hydroxylated m-ZrO2(-111) at a bridging OH coverage of 4.5 nm⁻², surface Zr atom (bonded to 6 O, and to N of the adsorbate; 1.2 Å below the adsorbate-free surface's top heavy atom) beside the adsorbed product of the step (O)2Zr(NMe2)2* + H2O → (O)2Zr(NMe2)(OH)* + HNMe2 (earlier: Zr(NMe2)4 binds at O-H and loses NMe2 as HNMe2, then the grafted group loses NMe2 as HNMe2 to another O-H), at a coverage of 0.75/nm²; r2SCAN on r2SCAN+rVV10 geometries (remark: the product may have lower forms); Bader charge of Zr (ground state) 2.65 e; Bader charge of Zr (with the core hole, counting its charge) 2.66 e